Computed values

C9H16N2O7S (P21) | r2SCAN+rVV10 shifted to the HSE06 gap | onset of direct absorption at 1 per μm 5.09 eV | calculated onset above band gap 0.18 eV | onset of direct absorption at 10 per μm 5.09 eV | direct absorption at 589 nm 0.00 per μm | efficiency of an ideal solar cell 0.5 μm thick by direct absorption 0.0 %
orthorhombic Na3IBr2 (Immm, No. 71) | r2SCAN+rVV10 shifted to the HSE06 gap | onset of direct absorption at 1 per μm 5.02 eV | calculated onset above band gap 0.27 eV | onset of direct absorption at 10 per μm 5.98 eV | direct absorption at 589 nm 0.00 per μm | efficiency of an ideal solar cell 0.5 μm thick by direct absorption 0.0 %
rhombohedral PuSr3Ba3O8 (R-3m, No. 166) | r2SCAN shifted to the HSE06 gap | onset of direct absorption at 1 per μm 3.32 eV | calculated onset above band gap 0.17 eV | onset of direct absorption at 10 per μm 5.96 eV | direct absorption at 589 nm 0.00 per μm | efficiency of an ideal solar cell 0.5 μm thick by direct absorption 1.6 %
orthorhombic TbSeI (Pmmn, No. 59) | r2SCAN+rVV10 shifted to the HSE06 gap (remark: 4f levels left out) | onset of direct absorption at 1 per μm 3.47 eV | calculated onset above band gap 0.46 eV | onset of direct absorption at 10 per μm 3.62 eV | direct absorption at 589 nm 0.00 per μm | efficiency of an ideal solar cell 0.5 μm thick by direct absorption 1.5 %
monoclinic TiGa10Sr3O20 (C2/m, No. 12) | r2SCAN shifted to the HSE06 gap | onset of direct absorption at 1 per μm 4.71 eV | calculated onset above band gap 0.12 eV | onset of direct absorption at 10 per μm 5.04 eV | direct absorption at 589 nm 0.00 per μm | efficiency of an ideal solar cell 0.5 μm thick by direct absorption 0.0 %
triclinic C14H11Br2N3O2 (P-1, No. 2) | r2SCAN+rVV10 shifted to the HSE06 gap | onset of direct absorption at 1 per μm 3.53 eV | calculated onset above band gap 0.02 eV | onset of direct absorption at 10 per μm 3.53 eV | direct absorption at 589 nm 0.00 per μm | efficiency of an ideal solar cell 0.5 μm thick by direct absorption 1.1 %
trigonal Ga2PbCl2F6 (P-3m1, No. 164) | r2SCAN+rVV10 shifted to the HSE06 gap | onset of direct absorption at 1 per μm 6.23 eV | calculated onset above band gap 0.02 eV | onset of direct absorption at 10 per μm 6.56 eV | direct absorption at 589 nm 0.00 per μm | efficiency of an ideal solar cell 0.5 μm thick by direct absorption 0.0 %
orthorhombic NaMg2Se2O7H (Pnma, No. 62) | r2SCAN shifted to the HSE06 gap | onset of direct absorption at 1 per μm 6.09 eV | calculated onset above band gap 0.07 eV | onset of direct absorption at 10 per μm 6.31 eV | direct absorption at 589 nm 0.00 per μm | efficiency of an ideal solar cell 0.5 μm thick by direct absorption 0.0 %
rhombohedral ZnP2N4 (R-3, No. 148) | r2SCAN shifted to the HSE06 gap | onset of direct absorption at 1 per μm 6.03 eV | calculated onset above band gap 0.12 eV | onset of direct absorption at 10 per μm 6.47 eV | direct absorption at 589 nm 0.00 per μm | efficiency of an ideal solar cell 0.5 μm thick by direct absorption 0.0 %
PrTbH2Br4 (P-6m2) | r2SCAN+rVV10 shifted to the HSE06 gap (remark: 4f levels left out) | onset of direct absorption at 1 per μm 4.49 eV | calculated onset above band gap 0.07 eV | onset of direct absorption at 10 per μm 4.88 eV | direct absorption at 589 nm 0.00 per μm | efficiency of an ideal solar cell 0.5 μm thick by direct absorption 0.0 %
monoclinic InK2RbCl4 (P2/m, No. 10) | r2SCAN+rVV10 shifted to the HSE06 gap | onset of direct absorption at 1 per μm 4.40 eV | calculated onset above band gap 0.13 eV | onset of direct absorption at 10 per μm 4.57 eV | direct absorption at 589 nm 0.00 per μm | efficiency of an ideal solar cell 0.5 μm thick by direct absorption 0.0 %
triclinic C15H17AuBrN5 (P-1, No. 2) | r2SCAN+rVV10 shifted to the HSE06 gap | onset of direct absorption at 1 per μm 3.98 eV | calculated onset above band gap 0.11 eV | onset of direct absorption at 10 per μm 4.37 eV | direct absorption at 589 nm 0.00 per μm | efficiency of an ideal solar cell 0.5 μm thick by direct absorption 0.0 %